Computed values

1. Mn3Zn2Al intermetallic [Cmmm]: r2SCAN (remark: without LO-TO splitting) top zone-centre optical mode 311 cm-1
2. Sn3Pb5O12 (tin lead oxide) [P1], -0.5% (001) biaxial strain: r2SCAN (remark: without LO-TO splitting) top zone-centre optical mode 628 cm-1
3. ZnSnCl6 (zinc tin chloride) [R-3]: LDA (remark: without LO-TO splitting) top zone-centre optical mode 304 cm-1
4. lead monoxide [P4_2/mnm]: SevenNet-0 (machine-learned potential) (remark: without LO-TO splitting) top zone-centre optical mode 283 cm-1
5. potassium lanthanum sulfide [R-3m], uniaxial strain ∥ [1-100]: +3%, transverse dimensions constant: SOGGA (remark: without LO-TO splitting) top zone-centre optical mode 231 cm-1
6. BaCaIrGa intermetallic [R3m]: PBEsol (remark: without LO-TO splitting) top zone-centre optical mode 222 cm-1
7. Ti2VMo2 intermetallic [R-3m]: r2SCAN (remark: without LO-TO splitting) top zone-centre optical mode 264 cm-1
8. ZrNb2N (zirconium niobium nitride) [P4/nmm]: PBEsol (remark: without LO-TO splitting) top zone-centre optical mode 558 cm-1
9. SrAgO2 [P4/mmm], +1.6% uniaxial strain along [001]: PBEsol (remark: without LO-TO splitting) top zone-centre optical mode 568 cm-1
10. BaCa4Te5 (barium calcium telluride) [C2/m], -4.5% (001) biaxial strain: r2SCAN (remark: without LO-TO splitting) top zone-centre optical mode 217 cm-1
11. PdCu4 intermetallic [I4/m], uniaxial strain ∥ [001]: +2.25%: PBEsol (remark: without LO-TO splitting) top zone-centre optical mode 232 cm-1
12. Ge5Si3 [Pm], +1.2% (001) biaxial strain: MACE-MPA-0 (machine-learned potential) (remark: without LO-TO splitting) top zone-centre optical mode 325 cm-1
13. NbW3 intermetallic [Immm], at p = 8 GPa: r2SCAN (remark: without LO-TO splitting) top zone-centre optical mode 276 cm-1
14. SrCaZnAs2 [Cmc21], -0.8% biaxial strain in the (100) plane: HSE06 (remark: without LO-TO splitting) top zone-centre optical mode 259 cm-1
15. V2MoTe6 [C2/m], -2.25% uniaxial strain along [010]: r2SCAN+D3(BJ) (remark: without LO-TO splitting) top zone-centre optical mode 326 cm-1
16. BaLaNO [R3m]: PBEsol+D4 (remark: doubtful: the cell's symmetry or starting geometry may have kept it from a lower structure; without LO-TO splitting) top zone-centre optical mode 449 cm-1